Computed values

HSE06 predicts that a substitutional Si impurity at the Sb site (SiSb) in InSbTe<sub>2</sub> (No. 123) (site fraction 1/8) (remark: doubtful: it includes the strain energy of another functional's geometry) has a ΔE<sub>sub</sub> of 0.97 eV.
r²SCAN+D4 gives a substitutional Se impurity at the S site (SeS) (site 3 of 6) in MgCd<sub>2</sub>Zn<sub>3</sub>S<sub>6</sub> (No. 156) (site fraction 1/24) (remark: doubtful: it includes the strain energy of another functional's geometry) a ΔE<sub>sub</sub> of 0.47 eV.
BEEF-vdW predicts that Co substituting for Rh in NbRhNi4 (F-43m) (1 in 4) (remark: doubtful) has a ΔE<sub>sub</sub> of 0.70 eV.
PET-OMat-S (machine-learned potential) gives a substitutional In impurity at the Ge site (InGe) in Ti<sub>2</sub>Ge (No. 140) (site fraction 1/8) a ΔE<sub>sub</sub> of 2.26 eV.
HSE06 predicts that S substituting for O in scheelite-type CaMoO4 (I41/a) (1 in 16) has a ΔE<sub>sub</sub> of 3.53 eV.
r2SCAN predicts that a substitutional Pt impurity at the Cu site (PtCu) (site 1 of 3) in Ca<sub>4</sub>Cu<sub>3</sub>Al (No. 25) (site fraction 1/12) has a ΔE<sub>sub</sub> of -2.07 eV.
WC gives a substitutional Se impurity at the P site (SeP) (next to 4 In) in In<sub>4</sub>AlP<sub>4</sub>Sb (No. 119) (site fraction 1/12) (remark: doubtful: it includes the strain energy of another functional's geometry) a ΔE<sub>sub</sub> of 0.14 eV.
LDA predicts that a substitutional Ga impurity at the Ge site (GaGe) (site 7 of 7) in ordered Ge<sub>3.5</sub>Si<sub>2.5</sub>C (No. 160) (site fraction 1/21) (remark: doubtful: it includes the strain energy of another functional's geometry) has a ΔE<sub>sub</sub> of 0.22 eV.
rVV10 gives a substitutional Te impurity at the Se site (TeSe) in plumboselite (Pb<sub>3</sub>SeO<sub>5</sub>) (No. 36) (site fraction 1/4) a ΔE<sub>sub</sub> of -0.33 eV.
PBEsol gives Re substituting for Sc in thortveitite (Sc2Si2O7) (C2/m) (1 in 8) a ΔE<sub>sub</sub> of 8.96 eV.
LDA gives a substitutional Ge impurity at the Ga site (GeGa) (site 1 of 3) in In<sub>3</sub>Ga<sub>3</sub>P<sub>5</sub>As (No. 6) (site fraction 1/6) (remark: doubtful: it includes the strain energy of another functional's geometry) a ΔE<sub>sub</sub> of 1.23 eV.
r2SCAN predicts that C substituting for N (site 2 of 2) in Hf4ZnN3 (P63/mmc) (1 in 18) has a ΔE<sub>sub</sub> of 1.20 eV.